Simulation summary

## BuNH2 adsorbed on bare Mo(110), coverage 0.89 × 10¹⁴ cm⁻², molecular state
vdW-DF2 results
shortest bond length between an N atom of the adsorbate and an Mo atom of the surface: 2.41 Å

## N adatom on clean β-Mo₂N(001), at an adsorbate coverage of 0.69 per square nanometre
RPBE results
remark: the surface is metastable, as it has a lower form
shortest bond length between an N atom of the adsorbate and an Mo atom of the surface: 2.13 Å